1. NiSi2 [#225], CaF2-type, under uniaxial tensile stress along [110]: DFT (r2SCAN) (remark: past the first instability in r2SCAN) shortest Ni–Si bond length at peak stress among bonds present in the unstrained crystal 2.29 angstrom, d_max(Ni–Si) at peak stress over pairs that are neighbors at zero strain 2.61 angstrom, d_min(Si–Si) at peak stress (neighbor pairs of the unstrained lattice) 2.36 angstrom, largest separation of initially neighboring silicon atoms at the highest stress reached 2.98 angstrom